DFT results

Within r2SCAN, La on Zr's site next to interstitial H in monoclinic ZrO2 (P21/c) (charge -2, C1 symmetry, atom: the defect's H, with 2 Zr, 4 O and 1 La as neighbours) is found to have an on-site force constant (stiffest axis, with all other atoms held) of 6.16 eV/Å², an on-site force constant (middle axis, with all other atoms held) of 5.27 eV/Å², an on-site force constant (softest axis, with all other atoms held) of 2.98 eV/Å² and a harmonic zero-point energy with H less that with D of 60 meV.

Within r2SCAN, O(i)–C(i) in 4H-silicon carbide (4H polytype, charge +2, Cs symmetry, atom: the defect's C, with 2 C and 1 Si as neighbours) (remark: further local modes may be missing) is found to have an on-site force constant (stiffest axis, with all other atoms held) of 73.7 eV/Å², an on-site force constant (middle axis, with all other atoms held) of 35.6 eV/Å² and an on-site force constant (softest axis, with all other atoms held) of 14.5 eV/Å².

N(O)–C(Si) in quartz (silica) (P3_221) (charge -1, C1 symmetry, atom: the defect's C, with 1 N and 3 O as neighbours) was studied in r2SCAN (remark: the structure may be metastable in r2SCAN), where its on-site force constant (stiffest axis, with all other atoms held) equals 51.0 eV/Å², its on-site force constant (middle axis, with all other atoms held) equals 27.9 eV/Å² and its on-site force constant (softest axis, with all other atoms held) equals 20.8 eV/Å².

Within r2SCAN, Li(i)–Li(Ga) in GaN (gallium nitride) (charge -1, Cs symmetry, atom: the defect's Li with the shorter distance to its nearest N, with 4 N and 1 Li as neighbours) (remark: further local modes may be missing) is found to have an on-site force constant (stiffest axis, with all other atoms held) of 13.4 eV/Å², an on-site force constant (middle axis, with all other atoms held) of 3.71 eV/Å² and an on-site force constant (softest axis, with all other atoms held) of 2.27 eV/Å².